Simulation summary

r²SCAN predicts that CaFe2Al [Pmma] has an EFG V_zz (Ca) of 1.15 ×10²¹ V/m², a Ca-site field-gradient asymmetry parameter of 0.41, a magnitude of the Ca quadrupole coupling constant of 1.13 MHz, a highest Ca NQR frequency of 0.238 MHz, an EFG V_zz (Al) of 1.58 ×10²¹ V/m² and an Al-site field-gradient asymmetry parameter of 0.31.